DFT results

1. Sr$_{3}$PBr$_{3}$ (space group Pm$\bar{3}$m): PBEsol+D3(BJ)-ATM directionally averaged hole effective mass (harmonic mean) 0.358 m₀, shear modulus (VRH average) 22.67 GPa, isotropic Young's modulus in the Voigt–Reuss–Hill (VRH) scheme 56.62 GPa, C11 96.56 GPa, C12 8.07 GPa